Calculated properties

binary-encounter-Bethe (BEB) theory on G0W0 levels//ωB97X-D3(BJ) predicts that gaseous CF2ClBr (name: bromochlorodifluoromethane) (remark: not checked against measurements) has a ⟨σ_ion v⟩ for Maxwellian electrons at kT_e = 2 eV of 1.4e-16 m³/s, a ⟨σ_ion v⟩ for Maxwellian electrons at kT_e = 3 eV of 1.5e-15 m³/s, a ⟨σ_ion v⟩ for Maxwellian electrons at kT_e = 5 eV of 1.1e-14 m³/s and a ⟨σ_ion v⟩ for Maxwellian electrons at kT_e = 10 eV of 6.5e-14 m³/s.
r2SCAN + one-dimensional multiphonon theory with HSE06 coupling gives Rh on In's site in zinc-blende InP in F-43m (net spin 1 μB at charge +1 and 2 μB at charge 0) (remark: the spin is unsure; from an extrapolated curve; such values missed their lab check badly, and real capture can be far faster) a hole-capture cross section of the 0 charge state at 300 K, direct multiphonon process of 2.9e-16 cm².
r2SCAN+rVV10 gives adjacent carbon substituents on two selenium sites of the same plane in free-standing monolayer 2H-WSe2 (remark: not checked against measurements) a pairing energy (neutral pair from neutral constituents, > 0 is attractive) of 0.03 eV.
LAK on r2SCAN geometries predicts that an O atom (bonded to 1 In and 2 Zn; to 1 In and 3 Zn without the defect; 1.85 Å from the defect) at an O vacancy (charge +2; the missing O was bonded to 2 Ga and 1 Zn; nearest metals Ga at 1.8 Å, Zn at 1.9 Å, Ga at 2.7 Å, In at 3.1 Å and Zn at 3.1 Å) in amorphous In-Ga-Zn oxide (In:Ga:Zn = 1:3:6) (remark: such values missed their lab check; a learned potential made the glass) has an electric quadrupole coupling constant C_Q of the O-17 nucleus of 4.00 MHz.
harmonic transition-state theory on optB88-vdW//rev-vdW-DF2 gives the reaction Sc(Me-amd)(Cp)* → Sc(Cp)* + Me-amd* on Sc/Si-terminated ScSi(010) (axes c < a < b) (Me-amd: N,N'-dimethylacetamidinate) (remark: the same calculation in rev-vdW-DF2 missed its lab check on barriers) a log10 k_fwd (s⁻¹) at 200 °C of -7.7, a log10 k_fwd (s⁻¹) at 300 °C of -4.0, a log10 k_fwd (s⁻¹) at 400 °C of -1.5 and a log10 of the reverse rate constant in s⁻¹ at 300 °C, per site at unit coverages of 7.4.
RPBE//rev-vdW-DF2 predicts that the reaction 9 Cu(acac)2(g) + 18 [Al(CH3)2Cl]2(g) → Cu9Al4(s) + 18 Al(acac)Cl2(g) + 14 Al(CH3)3(g) + 30 CH3(g) (acac: acetylacetonate) (remark: this method missed its lab check, putting depositions too far uphill) has an electronic reaction energy ΔE_r of 25.31 eV, a reaction free energy at 200 °C with each gas at 1 bar of -2.80 eV, a reaction free energy at 300 °C with each gas at 1 bar of -7.90 eV and a reaction free energy at 400 °C with each gas at 1 bar of -12.91 eV.
r2SCAN ΔSCF on HSE06 geometries predicts that a Si atom (bonded to 2 O at 1.64 to 1.66 Å, 1 N at 1.80 Å and 1 Si at 2.58 Å; 1.5 Å from the defect's centre; 2.6 Å into the amorphous SiO2 from the interface at the Si face (0001) of 4H-SiC) at an O vacancy (charge 0; 3.9 Å into the amorphous SiO2 from the interface at the Si face (0001) of 4H-SiC) in a stack of nitrided SiO2 layer on the basal faces of 4H-SiC (remark: atoms' shifts narrowly missed their lab check; one small model of the interface; the frozen core made Si's shifts 12% too large in test molecules) has a Si 2p core-level shift relative to the same atom in the defect-free structure of -0.74 eV.
HSE06 hybrid DFT predicts that the calcium-scandium pair (CaAl–ScAl) in AlN (aluminum nitride) (charge +1, spin 1, about Cs symmetry, nucleus: Sc with 4 N at 2.02 to 2.08 Å, part of the defect, 4.7 Å from the atom with the most spin) (remark: transition-metal guests' couplings missed their lab check) has a Fermi contact hyperfine coupling of ⁴⁵Sc of -0.14 MHz and a b(⁴⁵Sc) (where A_∥ = a + 2b) of 0.11 MHz.
HSE06 hybrid DFT gives an interstitial silver atom (Ag_i) in monoclinic hafnia in P2_1/c (charge +2, spin 1/2, about Ci symmetry, nucleus: O with 1 Ag at 2.07 Å and 3 Hf at 2.13 to 2.23 Å, 2.07 Å from the atom with the most spin, mean of 2 alike) a ¹⁷O A-tensor eigenvalue of smallest magnitude of -4.33 MHz, a ¹⁷O HFC principal value A_ii (second largest in magnitude) of -4.53 MHz, a principal component of A(¹⁷O) with the largest absolute value of -84.9 MHz and a core-polarisation term of the isotropic ¹⁷O HFCC of 22.7 MHz.
r2SCAN on HSE06 geometries predicts that beryllium on the silicon site (BeSi) in 3C-silicon carbide in F-43m (3C polytype, charge -1, spin 1/2, about C3v symmetry, nucleus: Si with 4 C at 1.86 to 1.90 Å, 1.86 Å from the atom with the most spin, mean of 3 alike) (remark: the isotropic part lacks core polarization) has an A_iso(²⁹Si) of 25.3 MHz and an anisotropic ²⁹Si hyperfine constant b (A∥ = a + 2b) of 0.65 MHz.
rev-vdW-DF2 predicts that the band of the Si-H stretch of SiH bonded to three Si (2 modes per cell) beside the reacting site before the step B2H6(g) → BH3* + BH3(g) (at two neighbouring top atoms (bare Si and bare Si)) on otherwise hydrogen-covered silicon (111) face (cell area 1.2 nm²) (remark: not checked against measurements) has an absolute IR intensity A per cell (E-field perpendicular to the surface) of 27 km/mol.
PBEsol on HSE06 geometries predicts that Nb on Zr's site next to a vacancy of O in monoclinic ZrO2 in P21/c (charge -1, spin 1, on the O site with 4 Zr at a mean 2.21 Å, about C1 symmetry, nucleus: Zr with 7 O at 2.05 to 2.29 Å, 3.43 Å from the atom with the most spin) has a N↑ − N↓ in the atom's Voronoi cell of 0.022 electrons.